DFT results

| Compound | Symmetry | System | Theory | Remark | Electron effective mass [electron masses] |
|---|---|---|---|---|---|
| InAlGa2S6 | Cm | -1.5% uniaxial strain along [010] | DFT-PBEsol | doubtful | 0.18 |